According to rev-vdW-DF2, CH3CH2C* → CH3CHC* + H* on the Sc/Si-terminated ScSi(010) surface (lattice constants c < a < b) has a C-H distance in the transition state (breaking bond) of 1.91 Å, a magnitude of the transition state's imaginary frequency (rigid slab) of 576 cm-1, a net Bader charge on the adsorbate in the transition state of -1.88 e and a zero-point correction to the forward barrier of -0.18 eV. At the DFT-PBEsol level, the band of the symmetric Si-C stretch of CH3 bonded to Si (one mode per cell) at the reacting site after the step O-H* + SiMe3(NMe2) → O-SiMe3* + HNMe2 on ZrO2(-111) (monoclinic, hydroxylated, 4.5 bridging OH/nm²) (cell covering 1.3 square nanometres) (remark: the product may have lower forms) shows a mean length of the stretching bonds of 1.872 Å.